r2SCAN meta-GGA run on intermetallic Pd3CuAl4 (10-11) surface (R3), PdAl termination above PdAl and CuAl and, on the other side, PdAl termination above CuAl finished: mean surface energy = 1.57 J/m², mean tensile surface stress averaged over directions = 1.5 N/m
HSE06 hybrid DFT run on Cu2InGaSe4 (I-42m), (102) surface, ending in Se over Cu2InGaSe2, from the bulk band edges finished: ionization energy = 5.6 eV
r2SCAN meta-GGA run on Ba3Bi2O7 (I4/mmm), (110) surface, ending in half a plane of O over Ba3Bi2O3 finished: surface energy = 0.5 J/m2
HSE06 hybrid DFT run on Ag2CdGeTeSe3 (Cm), (110) surface, ending in half a plane of Cd over Se, from the bulk band edges finished: electron affinity = 5.1 eV
HSE06 hybrid DFT run on double perovskite Cs2NaErCl6, Mg at the Er position (MgEr) (remark: further charges may be stable; 4f levels left out) finished: transition level above valence band (+1/0) = 1.03 eV, transition level below conduction band (+1/0) = 5.68 eV, transition level above valence band (0/-1) = 1.10 eV, transition level below conduction band (0/-1) = 5.62 eV
r2SCAN meta-GGA run on Zr0.938Ru0.062O2 (P21/c), random solid solution finished: volume = 12 Å³/atom
r²SCAN+rVV10 run on intermetallic ThBi2 (001) surface (P4/nmm), Bi termination above Th finished: tensile surface stress averaged over directions = 1.4 N/m
r2SCAN meta-GGA run on SrGeTeO6 (11-20) surface (P312), 2 O termination above O, from the bulk band edges finished: electron affinity = 4.0 eV